Calculated properties

Q: What does DFT-PBEsol give for the (100) surface of SrYCoO4 (space group I4mm) (9.2 Å film)?
A: The work function is 3.40 eV.

Q: What does PBE+D3(BJ) give for a sheet of Sc5Cl8 (space group C2/m) (2 layers)?
A: The work function is 3.55 eV.